formula  case  functional  remark  result
amorphous In-Ga mixed oxide with a molar In-to-Ga ratio of 1:1  Ga atom (bonded to 5 O; 3.74 Å from the defect) at an O vacancy holding one H (charge -1; as H on metal; the missing O was bonded to 3 In and 1 Ga; nearest metals Ga at 1.7 Å, In at 1.8 Å, In at 2.5 Å, Ga at 3.6 Å and Ga at 3.7 Å)  HSE06 on r2SCAN geometries  such values missed their lab check; a learned potential made the glass; metals trap two of the electrons, and in HSE06 such forms are almost never as stable as charge +1  ⁷¹Ga quadrupolar coupling constant C_Q 13.2 MHz
amorphous Ga-Zn mixed oxide with a molar Ga-to-Zn ratio of 1:1  Ga atom (bonded to 4 O; 3.80 Å from the defect) at an O vacancy holding two H (charge 0; as two H on metals; the missing O was bonded to 2 Ga and 1 Zn; nearest metals Ga at 1.8 Å, Zn at 1.9 Å, Ga at 2.2 Å, Zn at 3.2 Å and Ga at 3.2 Å)  DFT-r2SCAN  such values missed their lab check; a learned potential made the glass  ⁷¹Ga quadrupolar coupling constant C_Q 12.9 MHz; EFG asymmetry parameter η 0.89
In-Ga-Zn oxide (amorphous, 2:2:1 metal atomic ratio)  Ga atom (bonded to 5 O; 3.86 Å from the defect) at interstitial H (charge +1; as a hydroxyl; nearest metals Ga at 2.5 Å, In at 2.7 Å, Ga at 2.8 Å, Zn at 2.8 Å and In at 2.9 Å)  LAK on r2SCAN geometries  such values missed their lab check; a learned potential made the glass  ⁷¹Ga quadrupolar coupling constant C_Q -4.0 MHz
glassy Ga2O3  Ga atom (neighbours O at 1.84, 1.85, 1.85 and 1.90 Å; nearest metal Ga at 2.82 Å; 2.01 Å from the defect) at an O vacancy (charge +2; the missing O was bonded to 3 Ga; nearest metals Ga at 2.0 Å, Ga at 2.1 Å, Ga at 2.7 Å, Ga at 3.0 Å and Ga at 3.0 Å)  DFT-r2SCAN  such values missed their lab check; a learned potential made the glass  ⁷¹Ga quadrupolar coupling constant C_Q 31.1 MHz; EFG asymmetry parameter η 0.62